Calculated properties

When H at an O vacancy near the interface of SiO2 with Si-strained Si0.75Ge0.25(001) (1.8 Å into the amorphous SiO2 from interface 1) is calculated with DFT (r2SCAN) (remark: one site in one model; its depth differs with its charge; not checked against measurements), the H binding energy (positive if bound) relative to interstitial H 5.4 Å into amorphous SiO2, Fermi level at mid-gap of Si0.75Ge0.25 is 1.28 eV and the H binding energy, EF at the bottom of the Si0.75Ge0.25 conduction band, reference interstitial H 5.4 Å into amorphous SiO2, positive when bound is 1.03 eV.